r²SCAN gives a Ga atom (bonded to 4 O; 2.06 Å from the defect) at an O vacancy with two H 2.7 and 4.2 Å away (charge +2; as one H on metal and a hydroxyl; the missing O was bonded to 3 Ga; the metals nearest to the vacant site are Ga at 2.0 Å, Ga at 2.1 Å, Ga at 2.4 Å, Ga at 2.8 Å and Ga at 3.4 Å) in amorphous Ga-Zn-O with Ga:Zn = 5:1 (remark: not checked against measurements; a learned potential made the glass; without the cell's charged background, about 0.2 eV higher per unit of positive charge; with the core hole its sign may differ) an initial-state Ga 1s binding-energy shift (relative to its element's mean in the defect-free film) of 0.42 eV and an initial-state Ga 1s binding-energy shift (relative to the same atom without the defect) of 0.60 eV.
r2SCAN ΔSCF on r2SCAN+rVV10 geometries predicts that a surface O atom (bonded to H and Hf, and to Ge of the adsorbate; 0.1 Å below the adsorbate-free surface's top heavy atom; one of 2 alike) beside intact adsorbed GeCl4 on a-HfO2 with OH coverage of 6.7 nm⁻² (surface concentration Γ = 0.84 nm⁻²) (remark: its lab check passed, but had no case like this; one small patch, and a learned potential made the glass; at best metastable, as a reacted form is lower) has a core-level O 1s binding energy (from the vacuum level of the adsorbate-free surface, calibrated to one measured line) of 536.69 eV, a core-level O 1s binding-energy shift (relative to the substrate's own line) of 2.34 eV, an initial-state part of the O 1s shift (relative to the substrate's own line) of 1.29 eV and a final-state (screening) part of the O 1s shift (relative to the substrate's own line) of 1.05 eV.
transition-state theory on r2SCAN+rVV10 with PBEsol's prefactor predicts that a single Hf adatom at a type-A step edge (square microfacet) of Pd(111) (remark: this method missed its lab check on barriers; the adatom is metastable, as it's lower once it enters or rearranges the surface; the slab's magnetism may be an artefact) has a rate per path of hopping along the step's foot (25 °C) of 97 s⁻¹, a rate per path of hopping along the step's foot (100 °C) of 12000 s⁻¹, a rate per path of hopping along the step's foot (250 °C) of 3e+06 s⁻¹ and a rate per path of hopping along the step's foot (400 °C) of 6.4e+07 s⁻¹.
HSE06 on r2SCAN geometries gives an In atom (with a share of the trapped electrons; neighbours O at 2.19, 2.32, 2.33 and 2.62 Å; nearest metal In at 2.94 Å; 1.34 Å from the defect) at an O vacancy (charge 0; the missing O was bonded to 2 In and 1 Ga; nearest metals In at 1.3 Å, In at 1.9 Å, Ga at 2.6 Å, Zn at 3.1 Å and In at 3.9 Å) in amorphous InGaZnO_x (In/Ga/Zn molar ratio 4/1/1) (remark: such values missed their lab check, which had only other elements; a learned potential made the glass; the sign means little, as η is near 1) a quadrupole coupling C_Q of ¹¹⁵In of -380 MHz and a field-gradient asymmetry η of 0.92.
r2SCAN+rVV10 predicts that a free-standing (001) film of 6 cation layers cut from tetragonal (P42/nmc) Hf0.5Zr0.5O2 (indexed on a 3.6 × 3.6 × 5.2 Å cell, Hf and Zr in alternate planes, with 2 × (O added as a peroxide) on each face per 26 Å² cell) (remark: not checked against measurements; the bare film is only metastable; it may have no barrier to the lower form; only metastable) has an energy change from the bare film (per O added as a peroxide, taking up O2, negative if favorable) of 0.296 eV and a change in ionisation energy from the bare film (from the bulk band edge, mean of both faces) of 1.18 eV.
r2SCAN on HSE06 geometries gives a pair made of oxygen-site fluorine and the hydrogen interstitial in zircon-type HfSiO4 (charge -1, spin 1/2, about C1 symmetry, nucleus: Si with 4 O at 1.62 to 1.63 Å, 2.98 Å from the atom with the most spin) (remark: this charge is never the stable one; the isotropic part lacks core polarization) an isotropic ²⁹Si hyperfine coupling a of -8.94 MHz and an axial ²⁹Si hyperfine coupling b (A∥ = a + 2b) of -0.28 MHz.
BEEF-vdW on rescaled rev-vdW-DF2 geometries gives S in-diffusion at the Si-terminated (021) surface of C49-TiSi2 (axes a < c < b, 1.2 S atoms/nm², from its most stable site up to 2.37 Å deep to that 2.37 to 4.73 Å deep) (remark: not checked against measurements; the real surface would probably be partly covered by its own adatoms; a host atom moved far off its site; metastable, as a structure with a displaced host atom lies over 1 eV lower) an overall barrier (without zero-point energy) of 2.84 eV.
HSE06-D3(BJ) on r2SCAN+rVV10 geometries predicts that a bilayer of H-WSeTe (Se-W-Te from the bottom) in AbA CbC stacking (bottom-up stacking notation, uppercase anions) (remark: not checked against measurements) has an electrostatic potential step (vacuum above minus below) of 1421.8 mV.
HSE06 on r2SCAN geometries predicts that an O atom (bonded to 2 In and 1 Ga; 3.32 Å from the defect) at an O vacancy (charge 0; the missing O was bonded to 1 In, 1 Ga and 2 Zn; nearest metals Ga at 1.3 Å, Zn at 1.8 Å, Zn at 1.9 Å, In at 2.4 Å and In at 3.3 Å) in amorphous InGaZnO_x (In/Ga/Zn molar ratio 2/3/1) (remark: such values missed their lab check; a learned potential made the glass) has a quadrupole coupling C_Q of ¹⁷O of 5.92 MHz.
r2SCAN on HSE06 geometries predicts that a pair made of silicon-site boron and the lithium interstitial in low quartz (SiO2) (charge +1, spin 1/2, about C1 symmetry, nucleus: O with 1 Si at 1.67 Å and 1 Li at 1.90 Å, with the most spin) (remark: in a test radical the isotropic part was over 25% off the all-electron value) has an isotropic ¹⁷O hyperfine coupling a of -94.6 MHz and an axial ¹⁷O hyperfine coupling b (A∥ = a + 2b) of -127 MHz.
HSE06 on r2SCAN geometries predicts that the recoil ejection of F from the surface of hydrogen-terminated Si0.5Ge0.5 (100)-(2×1) with singly capped dimer atoms, modified by adding 3.3 × 10¹⁴ cm⁻² of HF (topmost F, bonded to 1 surface Si atom, initial velocity along the outward normal, 1.22 nm² supercell, T = 0 K) (remark: not checked against measurements) has a frozen-atom removal energy (to take neutral F far away with every atom frozen) of 6.57 eV.
PBEsol (partly with r2SCAN force constants) + T-matrix and Boltzmann transport predicts that antimony-site oxygen in zinc-blende GaSb (q = -1, O relaxed off-site, no electron–phonon scattering, defect density 1e20 cm⁻³) (remark: the same calculation in r2SCAN missed its lab check on dopants that give free carriers; the defect's scattering is probably a little low; from a small supercell, whose images affect the defect strongly; the host's gap nearly or wholly closes in this functional; sensitive to a small gap between the defect's levels) has a mean phonon-defect scattering rate (0.5 THz) of 0.79 ns⁻¹, a mean phonon-defect scattering rate (1 THz) of 33 ns⁻¹, a mean phonon-defect scattering rate (1.5 THz) of 73 ns⁻¹, a mean phonon-defect scattering rate (2 THz) of 110 ns⁻¹ and a mean phonon-defect scattering rate (3 THz) of 50 ns⁻¹.
r²SCAN gives Cr on Ti's site in rutile TiO2 [P42/mnm] (net spin 1 μB at charge +1 and 2 μB at charge 0) (remark: depends on the cell's size) a mass-weighted displacement ΔQ between the charge states (+1/0) of 2.86 amu^½ Å and a largest displacement of an atom between the charge states (+1/0) of 0.14 Å.
r2SCAN ΔSCF on r2SCAN+rVV10 geometries predicts that a C atom (in C14H17Ru; bonded to H and 2 C, and to Ir of the surface; one of 2 alike) of reacted Ru(EtCp)2 (split into C14H17Ru (on Ir) and H (on Ir)) on Ir(111) (clean surface) (surface concentration Γ = 0.98 nm⁻²) (remark: not checked against measurements; other products may be lower) has a core-level C 1s binding-energy shift (relative to C bonded to H, 2 C and Ru in gaseous Ru(EtCp)2, a mean over 8 such atoms, after adding the adsorbate-free surface's work function) of -0.16 eV, an initial-state part of the C 1s shift (relative to C bonded to H, 2 C and Ru in gaseous Ru(EtCp)2, a mean over 8 such atoms, after adding the adsorbate-free surface's work function) of 2.21 eV and a final-state (screening) part of the C 1s shift (relative to C bonded to H, 2 C and Ru in gaseous Ru(EtCp)2, a mean over 8 such atoms, after adding the adsorbate-free surface's work function) of -2.37 eV.
HISS gives substitutional N on the O site in amorphous Ga-Zn-O (Ga:Zn = 2:1) (relative to half a molecule each of N2 and O2, electron chemical potential at the CBM, O site with original nearest neighbours Ga at 1.80, 1.84 Å and Zn at 2.13 Å) (remark: a learned potential made the glass; not checked against measurements, and a related check on crystals missed; one site in one model) a formation energy (charge +1) of 6.32 eV and a formation energy (charge -1) of 2.65 eV.
r2SCAN on r2SCAN+rVV10 geometries predicts that a surface N atom (bonded to 3 Ga; accepting an H bond from N; 1.6 Å below the adsorbate-free surface's top heavy atom) beside reacted Hf(NMe2)4 (turned into C8H25HfN4 (with H from the slab, on F)) on GaN(10-10), with one F on each top Ga and one H on each top N (surface concentration Γ = 1.01 nm⁻²) (remark: other products may be lower) has a Bader charge of N (ground state) of -1.57 e and a Bader charge of N (with the core hole, counting its charge) of -1.30 e.
rev-vdW-DF2 gives dissociation of adsorbed Si2Cl6 into SiCl2SiCl3* and Cl* on Si-terminated NbSi2(10-12) bearing 6.5 CH3 per nm² (1.53 nm² surface supercell) (remark: this method missed its lab check on clean surfaces' barriers; the surface itself rearranges; the layer rearranges into a higher form than its reference, and a lower one may exist; may include a further rebuilding of the surface; no saddle, and the path may rise further) an energy of the proposed path's top above the adsorbed reactant of 1.66 eV.
LAK on r2SCAN geometries predicts that an O atom (bonded to 2 Ga and 1 Zn; 2.85 Å from the defect) at interstitial H (charge -1; as H on metal; nearest metals Zn at 1.7 Å, Ga at 1.8 Å, Ga at 2.7 Å, Zn at 2.8 Å and Zn at 3.0 Å) in amorphous Ga-Zn-O with Ga:Zn = 1:2 (remark: such values missed their lab check; a learned potential made the glass; usually not the lowest form at this charge; includes a lasting rearrangement of the glass) has a quadrupole coupling C_Q of ¹⁷O of 5.58 MHz.
r²SCAN gives C on Si's site with added H near the interface of pseudomorphic Si0.75Ge0.25 on Si(001) (d_int = 3.4 Å (in Si0.75Ge0.25, from interface #1)) (remark: one site in one model; one charge is only metastable; the same calculation in HSE06 missed its lab check) a transition level above valence band of Si0.75Ge0.25 (+1/0) of -0.24 eV.
r2SCAN+rVV10 predicts that an adsorbed aluminum cluster of 6 atoms on clean InP(110) (minimum-energy configuration found, non-reacted with the surface) (remark: this method missed its lab check; may include a change of the surface itself; the intact adatom is only metastable; rests on an intact structure that is metastable against reacting with the surface; the flat form isn't level) has a binding energy per atom against isolated adatoms (positive if bound) of 0.56 eV and an energy to detach one atom as an isolated adatom of 0.79 eV.
BEEF-vdW on rev-vdW-DF2 geometries predicts that an ordered monolayer of the carboxylic acid C13H10O2 (R-COOH → RCOO* + ½ H2, R = biphenyl-4-yl) on unmodified aluminum (111) (molecular coverage 4.84 nm⁻², 2 per periodic cell) (remark: this kind of calculation missed its lab check; such changes were mostly too negative; a thicker slab binds a little more weakly) has a change in work function on coating of -1.55 eV.
rev-vdW-DF2 predicts that the band of the O-H stretch of weakly hydrogen-bonded OH bonded to three La (the lower in wavenumber of 2 such; one mode per cell) at the reacting site after the step O-HfCl3* + H2O → O-HfCl2(OH)* + HCl (earlier: HfCl4 binds at O-H and loses Cl as HCl) on hydroxylated hexagonal La2O3(0001), with 10.0 OH per nm² (1.2 nm² cell) (remark: one of several forms of this termination; the product may have lower forms) has a mean length of the stretching bonds of 0.981 Å.
HSE predicts that a pair made of antisite silicon on the carbon sublattice and antisite silicon on the carbon sublattice in 4H-SiC [P6_3mc] (most stable geometry for each charge state) (remark: not checked against measurements) has a transition level above valence band (+2/+1) of 0.86 eV, a pressure coefficient of the transition level's height above the valence band (+2/+1) of 14 meV/GPa and a pressure coefficient of the transition level's depth below the conduction band (+2/+1) of -11 meV/GPa.
r2SCAN with semicore states gives an In atom (bonded to 5 O at 2.05 to 2.40 Å) in amorphous In-Zn-O with In:Zn = 2:1 (defect-free, melt-quenched sample 5) (remark: such values missed their lab check, which had only other elements; a learned potential made the glass) a quadrupole coupling C_Q of ¹¹⁵In of 415 MHz.